Calculated properties

DFT-PBEsol predicts that an As atom occupying a N lattice site (As<sub>N</sub>) in β-silicon nitride (6h position of the nitrogen sublattice, uncharged, arsenic off the lattice site after relaxation) (remark: its small supercell probably lowers the symmetry) has a distance from As to Si (the nearest Si among the neighbors of As and of its starting site) of 2.19 Å, a stretching force constant between As and Si (the nearest Si among the neighbors of As and of its starting site) of 15.5 eV/Å², a distance from As to Si (the 2nd to 3rd nearest Si among the neighbors of As and of its starting site) of 2.21 Å and a stretching force constant between As and Si (the 2nd to 3rd nearest Si among the neighbors of As and of its starting site) of 14.5 eV/Å². DFT-r2SCAN gives the As interstitial (As<sub>i</sub>) in silicon (net charge +1 e) a distance from As to Si (the nearest Si) of 2.36 Å, a stretching force constant between As and Si (the nearest Si) of 7.6 eV/Å², a distance from As to Si (the 2nd nearest Si) of 2.41 Å, a stretching force constant between As and Si (the 2nd nearest Si) of 5.5 eV/Å², a distance from As to Si (the 3rd to 4th nearest Si) of 2.47 Å and a stretching force constant between As and Si (the 3rd to 4th nearest Si) of 4.6 eV/Å². DFT-HSE06 predicts that an As atom occupying a C lattice site (As<sub>C</sub>) in 3C-silicon carbide in F-43m (net charge +1 e) has a distance from As to Si (the 4 nearest Si) of 2.18 Å and a stretching force constant between As and Si (the 4 nearest Si) of 16.2 eV/Å².